GGA-PBEsol predicts that Pt2IrW3 [P4/mmm, tetragonal] has a ρλ figure of merit for c-axis transport of 17.38 10⁻¹⁶ Ω m², a Poisson's ratio (Hill) of 0.279, a longitudinal sound velocity vl (polycrystalline) of 5.208 km/s, a polycrystalline shear wave velocity of 2.885 km/s and a ΘD (elastic) of 388.2 K.
GGA-PBEsol gives GeCu [P63/mmc] a ρλ figure of merit for c-axis transport of 8.680 10⁻¹⁶ Ω m².